Simulation summary

We ran HSE06 on antisite indium on the phosphorus sublattice (In(P)) in InP (charge -1, spin 1/2, about Cs symmetry, nucleus: P with 4 In at 2.56 to 2.57 Å, 4.26 Å from the atom with the most spin, mean of 2 alike) (remark: the isotropic part lacks core polarization) and found that its ³¹P A-tensor principal component of least magnitude is 62.0 MHz, its ³¹P principal hyperfine coupling constant (intermediate in magnitude) is 64.1 MHz and its ³¹P A-tensor principal component of greatest magnitude is 123 MHz.

We ran HSE06 on niobium at the gallium position (Nb(Ga)) in GaP (charge +1, spin 1/2, about D2d symmetry, nucleus: P with 4 Ga at 2.35 to 2.36 Å, 5.96 Å from the atom with the most spin, mean of 8 alike) (remark: the isotropic part lacks core polarization) and found that its ³¹P A-tensor principal component of least magnitude is 4.41 MHz, its ³¹P principal hyperfine coupling constant (intermediate in magnitude) is 4.59 MHz and its ³¹P A-tensor principal component of greatest magnitude is 7.02 MHz.